DFT results

compound; system; theory; remark; interlayer separation Δz between cation planes 1 and 2 (plane 1 at the surface, two-face average) [Å]
antipolar o-ZrO₂ (211) film (Pbca, freestanding, 3 cation layers thick); clean slab, indexed to a 10.1 × 5.3 × 5.1 Å bulk cell; r2SCAN+rVV10; not checked against measurements; 2.971